Calculated properties

C at the Mo/TiN coincidence phase boundary, (110) plane of Mo against the Ti-terminated (111) plane of TiN, minimum-energy site, areal solute density 1/0.98 nm⁻², commensurate 14:13 surface cells, θ = 0.8°, ε(TiN) = 0.2%, -2.7% by DFT-r2SCAN (remark: an idealized interface, with no sites tried inside the TiN) → closest C-Mo separation at the solute atom 2.03 Å, closest C-Ti separation at the solute atom 2.05 Å, Bader charge of the C solute -1.80 e, C solute Voronoi volume 9.2 Å3